Q: What does r2SCAN give for Zr diffusing by the vacancy mechanism in MoN (molybdenum mononitride) (Pnma) (on the Mo site, paired with a V_Mo, axes b < c < a) (remark: a structure wasn't relaxed in its final electronic state)?
A: The Bader charge on Zr in the most stable configuration is 2.13 e, the local magnetic moment on Zr in the most stable configuration is 0 μ_B, the ground-state relaxation volume is -0.8 Å3, the nearest zirconium-nitrogen separation in the lowest-energy state is 2.16 angstrom and the nearest zirconium-molybdenum separation in the lowest-energy state is 2.78 angstrom.